r2SCAN meta-GGA gives a Ga atom (bonded to 4 O; 3.48 Å from the defect) at interstitial H (charge -1; as H on metal; nearest metals In at 1.7 Å, Ga at 3.1 Å, Ga at 3.5 Å, Zn at 3.7 Å and Ga at 3.7 Å) in a-InGaZnO4 (low density, 5.24 g/cc) (remark: such values missed their lab check; a learned potential made the glass; usually not the lowest form at this charge) a ⁷¹Ga quadrupole coupling constant (C_Q) of 15.0 MHz and an EFG tensor asymmetry of 0.36.